Calculated properties

With HSE06, we obtain for the point defect Cd_Ga in Ga1 N1 (lowest-energy configuration for each charge state) (remark: not checked against measurements) a lowest eigenvalue of the elastic dipole tensor in charge state -1, with the Fermi level at the VBM (positive for lattice expansion) of 10.0 eV, an intermediate principal value of the elastic dipole tensor (positive = expansive) for charge state -1, Fermi level at the VBM of 10.0 eV and a largest principal value of the elastic dipole tensor in charge state -1 with the Fermi level at the VBM (positive for lattice expansion) of 12.1 eV.

With HSE06, we obtain for interstitial Li in monoclinic HfO2 (space group P21/c) (in its lowest form at each charge) (remark: not checked against measurements) a lowest eigenvalue of the elastic dipole tensor in charge state +1, with the Fermi level at the VBM (positive for lattice expansion) of -2.2 eV, an intermediate principal value of the elastic dipole tensor (positive = expansive) for charge state +1, Fermi level at the VBM of 2.9 eV and a largest principal value of the elastic dipole tensor in charge state +1 with the Fermi level at the VBM (positive for lattice expansion) of 8.3 eV.

Calculations on the In_Si-B_Si complex in Si (lowest-energy configuration for each charge state) with DD-r2SCAN (remark: the pair may not be bound) yield a lowest eigenvalue of the elastic dipole tensor in charge state -2, with the Fermi level at the VBM (positive for lattice expansion) of -4.2 eV, an intermediate principal value of the elastic dipole tensor (positive = expansive) for charge state -2, Fermi level at the VBM of -4.2 eV and a largest principal value of the elastic dipole tensor in charge state -2 with the Fermi level at the VBM (positive for lattice expansion) of -2.4 eV.

Calculations on the P_C-F_C complex in 4H-SiC (lowest-energy configuration for each charge state) with HSE06 (remark: not checked against measurements) yield a lowest principal value of the force dipole tensor at defect charge q = 0 (positive when it dilates the crystal) of 3.2 eV, a P2 (q = 0), elastic dipole tensor eigenvalue with P1 ≤ P2 ≤ P3 (positive for expansion) of 22.1 eV and a largest principal value of the elastic dipole tensor in charge state 0 (positive for lattice expansion) of 47.9 eV.